First-principles data

Task: estimate the r2SCAN result for ScCoGa (P63/mmc, #194).
Answer: minimum Co–Ga interatomic distance 2.45 angstrom and minimum Sc–Ga interatomic distance 2.88 angstrom

Q: What does r2SCAN give for BaSn2IF5 (Pmma, #51)?
A: The minimum Sn–F interatomic distance is 2.08 angstrom, the minimum Ba–F interatomic distance is 2.67 angstrom and the minimum I–F interatomic distance is 3.61 angstrom.

Q: What does r2SCAN+rVV10 give for RbCaPSe4 (P21/m, #11)?
A: The minimum P–Se interatomic distance is 2.20 angstrom, the minimum Ca–Se interatomic distance is 2.96 angstrom and the minimum Rb–Se interatomic distance is 3.43 angstrom.

Task: estimate the r2SCAN result for NdRu4P12 (Im-3, #204).
Answer: shortest P–P bond length 2.30 angstrom, minimum Ru–P interatomic distance 2.36 angstrom and minimum Nd–P interatomic distance 3.11 angstrom

Q: What does r2SCAN give for Ba3(CN2)2 (Immm)?
A: The minimum C–N interatomic distance is 1.25 angstrom, the minimum Ba–C interatomic distance is 2.84 angstrom and the minimum Ba–N interatomic distance is 2.90 angstrom.

Task: estimate the r2SCAN result for Th9PaO20 (P-1, #2).
Answer: minimum Pa–O interatomic distance 2.38 angstrom and minimum Th–O interatomic distance 2.41 angstrom

Q: What does r2SCAN give for TaZnGa (Amm2)?
A: The shortest Zn–Zn bond length is 2.38 angstrom, the minimum Zn–Ga interatomic distance is 2.41 angstrom and the minimum Ta–Ga interatomic distance is 2.88 angstrom.

Task: estimate the r2SCAN result for BaMnPdAs2 (I-4m2, #119).
Answer: minimum Mn–As interatomic distance 2.53 angstrom, minimum Pd–As interatomic distance 2.53 angstrom and minimum Ba–As interatomic distance 3.48 angstrom

Task: estimate the r2SCAN result for Fe5NiPt2 (Pbam, #55).
Answer: shortest Fe–Fe bond length 2.58 angstrom, minimum Fe–Ni interatomic distance 2.58 angstrom and minimum Fe–Pt interatomic distance 2.61 angstrom

Task: estimate the r2SCAN result for BaMgAgGa2 (Imm2, #44).
Answer: shortest Ga–Ga bond length 2.69 angstrom, minimum Mg–Ga interatomic distance 2.75 angstrom, minimum Mg–Ag interatomic distance 2.76 angstrom and minimum Ba–Ag interatomic distance 3.49 angstrom

Q: What does r2SCAN+rVV10 give for Pu2Br3F (C2/m, #12)?
A: The minimum Pu–F interatomic distance is 2.37 angstrom and the minimum Pu–Br interatomic distance is 2.99 angstrom.

Task: estimate the r2SCAN+rVV10 result for K2TP (C8H4K2O4) (P21/c, #14).
Answer: minimum H–C interatomic distance 1.08 angstrom, minimum C–O interatomic distance 1.26 angstrom, shortest C–C bond length 1.39 angstrom and minimum K–O interatomic distance 2.62 angstrom

Task: estimate the r2SCAN result for Nb3Fe8Zn (R3m).
Answer: shortest Fe–Fe bond length 2.40 angstrom, minimum Nb–Fe interatomic distance 2.79 angstrom and minimum Fe–Zn interatomic distance 2.81 angstrom

Task: estimate the r2SCAN result for Ca2Au2Zn15 (R-3m, #166).
Answer: shortest Zn–Zn bond length 2.56 angstrom, minimum Au–Zn interatomic distance 2.70 angstrom and minimum Ca–Au interatomic distance 3.01 angstrom

Q: What does r2SCAN give for tetragonal dimanganese antimonide?
A: The minimum Mn–Sb interatomic distance is 2.77 angstrom and the shortest Mn–Mn bond length is 2.80 angstrom.

Task: estimate the r2SCAN result for Hf2FeCo (Fm-3m).
Answer: minimum Hf–Co interatomic distance 2.73 angstrom and minimum Hf–Fe interatomic distance 2.73 angstrom

Task: estimate the r2SCAN result for Ru3RhAl4 (I4/mmm).
Answer: minimum Ru–Al interatomic distance 2.57 angstrom and minimum Rh–Al interatomic distance 2.58 angstrom

Q: What does r2SCAN give for LaAuSi (Immm, #71)?
A: The shortest Si–Si bond length is 2.38 angstrom, the minimum Au–Si interatomic distance is 2.49 angstrom and the minimum La–Au interatomic distance is 3.27 angstrom.

Q: What does r2SCAN+rVV10 give for Sr2YZrAs4 (P2/m, #10)?
A: The minimum Zr–As interatomic distance is 2.77 angstrom, the minimum Y–As interatomic distance is 2.88 angstrom and the minimum Sr–As interatomic distance is 3.06 angstrom.

Q: What does r2SCAN give for Ca2MgZn3Si4 (P-4m2, #115)?
A: The minimum Zn–Si interatomic distance is 2.38 angstrom, the minimum Mg–Si interatomic distance is 2.60 angstrom and the minimum Ca–Zn interatomic distance is 3.19 angstrom.

Task: estimate the r2SCAN result for YTa2Co9 (R-3m, #166).
Answer: shortest Co–Co bond length 2.37 angstrom, minimum Y–Co interatomic distance 2.78 angstrom and minimum Ta–Co interatomic distance 2.79 angstrom

Task: estimate the r2SCAN result for FeRh4Ir4 (I4/mmm, #139).
Answer: minimum Fe–Rh interatomic distance 2.66 angstrom and shortest Ir–Ir bond length 2.67 angstrom

Q: What does r2SCAN+rVV10 give for SrCaRhGa (R3m, #160)?
A: The minimum Rh–Ga interatomic distance is 2.45 angstrom, the minimum Ca–Ga interatomic distance is 3.09 angstrom and the minimum Sr–Rh interatomic distance is 3.25 angstrom.

Task: estimate the r2SCAN result for Ba4Ir (Fdd2, #43).
Answer: minimum Ba–Ir interatomic distance 2.91 angstrom